r2SCAN+D3(BJ) run on trigonal CdHgZn2S4 (P3m1, trigonal), pressurized to 8 GPa finished: directionally averaged hole effective mass (harmonic mean) = 0.434 m₀
MS2 run on tetragonal NaLaHfSnO6 (I-4, tetragonal) (remark: doubtful) finished: directionally averaged hole effective mass (harmonic mean) = 1.724 m₀
DFT-PBE run on orthorhombic In2BP2As (Imm2, orthorhombic) finished: directionally averaged hole effective mass (harmonic mean) = 0.134 m₀
DFT-PBEsol run on monoclinic In2GaScN4 (Pm, monoclinic) finished: directionally averaged hole effective mass (harmonic mean) = 0.395 m₀